1. barium calcium copper silicide BaCaCu<sub>4</sub>Si<sub>4</sub> (Cmmm, no. 65): SCAN (remark: doubtful: it includes the strain energy of another functional's geometry) formation energy from the elements -0.31 eV per atom
2. sodium aluminum lead oxide NaAlPb<sub>2</sub>O<sub>6</sub> (R3, no. 146): DFT-PBEsol formation energy from the elements -1.56 eV per atom
3. tantalum niobium titanium carbide Ta<sub>3</sub>NbTi<sub>2</sub>C<sub>6</sub> (P3m1, no. 156): DFT (r2SCAN) formation energy from the elements -0.87 eV per atom
4. Nb-W compound NbW<sub>3</sub> (Immm, no. 71): SevenNet-0 (machine-learned potential) formation energy from the elements -0.17 eV per atom
5. palladium tin fluoride PdSnF<sub>6</sub> (R-3, no. 148): DFT (r2SCAN) formation energy from the elements -2.08 eV per atom
6. sodium aluminum gallium oxide Na<sub>3</sub>AlGa<sub>2</sub>O<sub>6</sub> (C2/m, no. 12): MACE-MPA-0 (machine-learned potential) formation energy from the elements -2.19 eV per atom
7. Ba-Au-Zn-Ga compound BaAuZn<sub>2</sub>Ga (I4mm, no. 107): vdW-DF3-opt1 (remark: doubtful: it includes the strain energy of another functional's geometry) formation energy from the elements -0.44 eV per atom
8. BaYCuSe3 (Cmcm): optB88-vdW (remark: doubtful: it includes the strain energy of another functional's geometry) formation energy from the elements -1.69 eV per atom